DFT (r2SCAN) gives GaAl₂N₃ (space group No. 156) (at 1.5 GPa) a (V − V_0)/V_0 of -0.708 %. DFT (r2SCAN) gives SrCaPt3Zn (space group R3m) (at 10 GPa) a (V − V_0)/V_0 of -7.060 %. DFT (r2SCAN) gives ordered Ge₀.₅Si₃.₅C (space group No. 160) (at 2 GPa) a (V − V_0)/V_0 of -1.767 %. DFT (r2SCAN) predicts that Ti3Mo2Pt (space group P4/mmm) (at 2 GPa) has a (V − V_0)/V_0 of -1.018 %. DFT (r2SCAN) gives ordered LaRuGe₀.₅Si₀.₅ (space group No. 99) (at 8 GPa) a (V − V_0)/V_0 of -8.522 %. DFT (r2SCAN) gives Ba₄Hf₃O₁₀ (space group No. 139) (at 2 GPa) a (V − V_0)/V_0 of -1.332 %. DFT (r2SCAN) gives InGa5P3Sb3 (space group P3m1) (at 2 GPa) a (V − V_0)/V_0 of -3.034 %. DFT (r2SCAN) predicts that chalcopyrite MgSiP2 (space group I-42d) (at 1 GPa) has a (V − V_0)/V_0 of -1.228 %.